Calculated properties

At the rev-vdW-DF2 level, Ta at the coincidence interface of Cu(111) with two sheets of graphene (one solute atom per 0.66 nm², matched at 12:13 surface cells, rotated by 16.1°, graphene strained by -1.5% and -1.5%) (remark: the same calculation in r2SCAN missed its lab check; an idealized interface, with no sites tried inside the graphene) shows a change in Griffith work of interfacial separation per solute atom (Rice-Wang, negative if embrittling), solute on the copper fracture surface of -0.17 eV.
According to r2SCAN+rVV10, the band of the rock of CH3 bonded to Si (the highest in wavenumber of 3 such; 3 modes per cell) at the reacting site before the step O-SiMe3* + InMe3 → O-InMe2* + SiMe4 (earlier: SiMe3(NMe2) binds at O-H and loses NMe2 as HNMe2) on SiO2(101) (α-cristobalite, 4.9 single silanols/nm²) (1.6 nm² cell) has a contribution of the assigned motion to the band of 69 %.
According to PW6B95-D3(BJ)//ωB97X-D3(BJ), the gas-phase reaction Ti(OH)3Cl + H2O → Ti(OH)4 + HCl (remark: the same calculation in ωB97M-V missed its lab check on transition metals' reaction enthalpies) has an enthalpy of reaction at 298 K of 33.9 kJ mol⁻¹.
At the r2SCAN ΔSCF on r2SCAN+rVV10 geometries level, an O atom (bonded to N, and to Zr of the surface) of intact adsorbed N2O on OH-terminated m-ZrO2(-111) (4.5 bridging OH nm⁻²) (coverage 0.75 per nm²) (remark: its lab check passed, but had no case like this) shows an initial-state component of the O 1s binding energy shift with respect to the substrate line of 4.00 eV.
At the ωB97M-V//ωB97X-D3(BJ) level, the gas-phase reaction Pt(CH3)2(CO)2 + CH3CH2OH → Pt(CH3CH2O)(CH3)(CO)2 + CH4 shows a ratio of the Eckart tunneling-corrected to the uncorrected rate constant for the highest TS at 100 °C of 5.9, a ratio of the Eckart tunneling-corrected to the uncorrected rate constant for the highest TS at 200 °C of 2.6, a ratio of the Eckart tunneling-corrected to the uncorrected rate constant for the highest TS at 300 °C of 1.9 and a ratio of the Eckart tunneling-corrected to the uncorrected rate constant for the highest TS at 400 °C of 1.5.
At the binary-encounter-Bethe (BEB) theory on Hartree-Fock orbitals with an ωB97M-V threshold level, gaseous GaH2F (name: fluorodihydridogallium) (remark: this method missed its lab check) shows a peak electron-impact TICS of 4.48 Å².
According to a mean-field microkinetic model on optB88-vdW//rev-vdW-DF2 (worse than guessing on published processes), thermal ALD of Ti5Si3 on Si/Ti-terminated Ti5Si3(0001) from TiCpCl3, then SiH2Cl2 (doses: 10 Pa for 2 s then 100 Pa for 10 s, with 5 s purges) (remark: this model missed its lab check; the model has no sink for the precursor's carbon, so any that stays limits growth; some by-products' volatility is assumed; no growth of Ti5Si3, with solid TiCl3 favoured; that may be false, as this functional puts deposition too far uphill) has a net per-cycle Si growth at 100 °C of 0.00 atoms/nm² and a net per-cycle Ti growth at 100 °C of 0.00 atoms/nm².
At the RPBE-D3//r2SCAN+rVV10 level, SiMe3Cl adsorbed on bare α-Al2O3(1-102) (coverage 0.82 per nm², intact) (remark: not checked against measurements; at best metastable, as a reacted form is lower in r2SCAN+rVV10) shows an electronic adsorption energy ΔE_ads, exothermic negative of -0.83 eV.